{"compound": "CoCu", "space_group": "P-6m2", "method": "DFT-PBEsol", "bulk modulus [GPa]": 192}